Calculations on Al5CoMn4 (P4/mmm, tetragonal) with r²SCAN+rVV10 yield a total magnetic moment per atom of 1.05 μB/atom. With BEEF-vdW, we obtain for Ru4VSi3 (P4/mmm, tetragonal) a total magnetic moment per atom of 0.12 μB/atom. With revTPSS, we obtain for the (11-20) surface of FrCrSe2 (R3m) (3.9 Å film) a total magnetic moment per atom of 0.75 μB/atom. With DFT (r2SCAN), we obtain for the (100) surface of MnAl3 (P42/mnm) (12.4 Å film) a total magnetic moment per atom of 0.48 μB/atom. Calculations on RuVTe3 (R-3, rhombohedral) with DFT (r2SCAN) yield a total magnetic moment per atom of 0.36 μB/atom. With DFT (r2SCAN), we obtain for a (110) thin film of IrMnCrSi (thickness ~8 Å, Ti replacing the outermost Cr atoms) (remark: doubtful) a total magnetic moment per atom of 0.49 μB/atom. With hybrid DFT (HSE06), we obtain for the (0 0 1) surface of AlMo4S8 (I-4m2, tetragonal) (9.7 Å slab) a total magnetic moment per atom of 0.08 μB/atom. Calculations on the (0 1 0) surface of CuCo3Nb2 (Ama2, orthorhombic) (8.2 Å slab) with hybrid DFT (HSE06) yield a total magnetic moment per atom of 0.99 μB/atom. With BEEF-vdW, we obtain for the (1 1 0) surface of HgEu (Pm-3m, cubic) (10.7 Å slab) a total magnetic moment per atom of 3.59 μB/atom. Calculations on NiCdRb2F6 (Fm-3m, cubic) with AM05 (remark: not the ground state) yield a total magnetic moment per atom of 0.20 μB/atom. With DFT-LDA, we obtain for a sheet of MnS2 (R-3m) (2 layers) a total magnetic moment per atom of 0.90 μB/atom. Calculations on Ga3Co6Fe (P21/m, monoclinic) with hybrid DFT (HSE06) yield a total magnetic moment per atom of 1.24 μB/atom. Calculations on Pt4Fe (I4/m, tetragonal) with r²SCAN+rVV10 yield a total magnetic moment per atom of 0.95 μB/atom. Calculations on a two-dimensional crystal of VZrHfS6 (Cm, monoclinic) (2L) with r²SCAN+D3(BJ) yield a total magnetic moment per atom of 0.11 μB/atom. Calculations on the (0001) surface of IrPt3Ni3 (R-3) (8.6 Å film) with DFT (r2SCAN) yield a total magnetic moment per atom of 0.67 μB/atom. Calculations on the (1 0 1) surface of Fe5Si (P4/mmm, tetragonal) (10.6 Å slab) with DFT (r2SCAN) yield a total magnetic moment per atom of 2.14 μB/atom. With DFT (PBEsol), we obtain for the (0 0 1) surface of NiEuSi2 (Cmcm, orthorhombic) (8.0 Å slab) (remark: not the ground state) a total magnetic moment per atom of 1.70 μB/atom. Calculations on the (001) surface of γ-MnO2 (C2/m) (10.5 Å film) with DFT (r2SCAN) (remark: not the ground state) yield a total magnetic moment per atom of 1.00 μB/atom. Calculations on the (1 0 0) surface of Sn3FeCa (I4mm, tetragonal) (7.1 Å slab) with hybrid DFT (HSE06) (remark: doubtful: the cells may differ in a second way, such as a distortion that only some of them made, so their differences needn't come from the stated change) yield a total magnetic moment per atom of 0.57 μB/atom. With hybrid DFT (HSE06), we obtain for the (10-10) surface of Co (cobalt) (P6/mmm, hexagonal) (11.2 Å slab) a total magnetic moment per atom of 1.94 μB/atom. With DFT (PBEsol), we obtain for the (1 1 0) surface of Cu3FeZr4 (P4/mmm, tetragonal) (11.3 Å slab) a total magnetic moment per atom of 0.02 μB/atom. Calculations on NiCuF6 (R-3) with vdW-DF-cx yield a total magnetic moment per atom of 0.00 μB/atom. With HISS, we obtain for MoVF6 (R-3, rhombohedral) a total magnetic moment per atom of 0.62 μB/atom. With optB88-vdW, we obtain for the (001) surface of NaMoF6 (Fm-3m) (12.5 Å film) a total magnetic moment per atom of 0.12 μB/atom.